{"compound": "clean β2(2×4)-reconstructed GaAs(001)", "system": "neutral Se atom on As's site, surface supercell of 2.55 nm²", "method": "RPBE//r²SCAN+rVV10", "remark": "r2SCAN+rVV10 missed its lab check; includes a rearrangement of the surface; the reference has a trapped carrier, so it depends on that one's depth", "segregation energy from the seventh atomic layer to the third atomic layer (a fourfold site) (negative if favourable) [eV]": -0.30, "segregation energy from the seventh atomic layer to the third atomic layer (a threefold site next to one anion) (negative if favourable) [eV]": -0.65}